Task: estimate the DFT-r2SCAN result for tetragonal Co₁₆OsPt₁₅ (P4/mmm, #123).
Answer: computed band gap 0.00 eV